DFT results

[r2SCAN] LaMg2In2 [P4/nmm]: electron occupation of the 5p subshell per indium atom = 2.9, centroid of the occupied In 5p PDOS (EF = 0) = -1.82 eV
[HSE06] Fr2USe4 [I4/mmm]: calculated minimum direct energy gap = 0.93 eV, calculated energy gap including spin-orbit interaction = 0.48 eV, calculated lowest direct bandgap including spin-orbit interaction = 0.48 eV
[r2SCAN] Gd5YN6 [C2/m]: volume per atom = 15.3 Å³/atom
[r2SCAN] La3Au2O [C2/c]: electron occupation of the 2p subshell per oxygen atom = 4.6, centroid of the occupied O 2p PDOS (EF = 0) = -5.27 eV
[r2SCAN] Ti6PdC4 [Cmcm]: average Bader charge of Ti = 1.60 e, average Bader charge of Pd = -1.79 e, average Bader charge of C = -1.95 e
[r2SCAN] Pb8Te [I4/mmm]: λ at the reflectance dip = 530 nm, dip reflectance = 67 %
[r2SCAN] Na5Tl2O5 [C2/m]: density of states at the Fermi energy including spin-orbit interaction = 0.10 per eV per atom
[r2SCAN] Mg6PdZn [I4/mmm]: NN Mg–Pd separation = 2.77 Å, NN Mg–Zn separation = 2.77 Å, Mg–Mg nearest-neighbor distance = 3.07 Å
[r2SCAN+rVV10] CsLi2NbS4 [I-42m]: NN Nb–S separation = 2.28 Å, NN Li–S separation = 2.62 Å, NN Cs–S separation = 3.31 Å
[r2SCAN+rVV10] C2H8B2F6LiNO [Cmcm]: NN O–H separation = 0.97 Å, NN C–H separation = 1.09 Å, NN B–F separation = 1.39 Å, NN C–N separation = 1.49 Å, NN Li–F separation = 1.99 Å
[r2SCAN + SOC] Cr3NiB2 [Fmm2]: Ni orbital moment for magnetization along the a axis = 0.003 μ_B, orbital moment per Ni atom (M ∥ c) = 0.009 μ_B
[r2SCAN+U] Fe5O4F8 [Cmmm]: modulus of rigidity (G) = 47.7 GPa, E-modulus = 125 GPa, negative ratio of transverse to axial strain = 0.31, calculated density = 4.28 g/cm³, bulk modulus under hydrostatic loading = 106 GPa, universal elastic anisotropy index = 1.9
[r2SCAN+U] ZnTiMo(PO4)3 [R3c]: P-site Vzz = 2.13 ×10²¹ V/m², η of the EFG at P = 0.99
[r2SCAN+rVV10] C4H12N4O7Zn [P-1]: average atomic basin volume of zinc from Bader analysis = 10.1 Å^3, average atomic basin volume of carbon from Bader analysis = 7.5 Å^3, average atomic basin volume of oxygen from Bader analysis = 14.3 Å^3, average atomic basin volume of nitrogen from Bader analysis = 8.9 Å^3, average atomic basin volume of hydrogen from Bader analysis = 4.9 Å^3
[r2SCAN+rVV10 shifted to the HSE06 gap] Ba2OS [Pmn21]: n(0) = 2.06, ε∞ = 4.23, refractive index at a wavelength of 589 nm = 2.13, optical anisotropy Δn in the long-wavelength limit = 0.027, birefringence at 589 nm = 0.022, Abbe number = 18
[r2SCAN] Cr2OSe [P21/m]: average atomic basin volume of chromium from Bader analysis = 11.9 Å^3, average atomic basin volume of oxygen from Bader analysis = 12.0 Å^3, average atomic basin volume of selenium from Bader analysis = 25.5 Å^3
[r2SCAN] Fe8Pt [I4/mmm]: size of the spin moment per iron atom with spin-orbit interaction included = 2.90 μ_B, size of the spin moment per platinum atom with spin-orbit interaction included = 0.56 μ_B, total spin mag. moment incl. SO coupling = 22.67 μB per formula unit
[r2SCAN] AgCu2Se2 [C2/c]: volume per atom = 19.5 Å³/atom
[r2SCAN+U] Ag2MnPdCl6 [R3]: volume per atom = 22.0 Å³/atom
[r2SCAN+rVV10] RbAgBeBr4 [P21/m]: me* = 0.38 m₀
[r2SCAN] La2NiPd3Al4 [P-4m2]: reflectance at 450 nm = 51 %, reflectance at 550 nm = 55 %, reflectance at 633 nm = 63 %, reflectance at 650 nm = 64 %
[r2SCAN] CaMg2Ge [P4/nmm]: size of the Ge NMR quadrupolar coupling CQ = 31.9 MHz, highest nuclear quadrupole resonance frequency of germanium = 5.32 MHz
[r2SCAN] Y8Zn [I4/mmm]: highest spin moment in any atom-centred sphere = 0.45 μ_B, ΔE (lowest non-altermagnetic order minus lowest altermagnetic order) = -21 meV per magnetic atom
[r2SCAN] Cu4MnSi2S7 [C2]: C46 = -1.2 GPa